r2SCAN+rVV10 gives the reaction [C4H11O3Si]* + Ru(tmm)(CO)3 → [C4H11O3Si]Ru(tmm)(CO)2* + CO (Ru(tmm)(CO)3 = tricarbonyl(trimethylenemethane)ruthenium) at a full inhibitor layer of butyltrihydroxysilane (bound by Si(nBu)(OH)3 → SiC4H11O3* + H*; 2.8 per nm²), less one molecule per cell, on SiOCH, modeled as methylated amorphous SiO2 with 2.8 Si-CH3 and 1.4 OH per nm² (1.45 nm² cell) (remark: an unconfirmed saddle; one patch of a glass that a learned potential made; the slab may have a lower form) a Bader charge of the reacting O atom at the transition state of -1.48 e, a Bader charge of the reacting Ru atom at the transition state of 0.90 e and a Bader charge of the reacting C atom at the transition state of 1.14 e.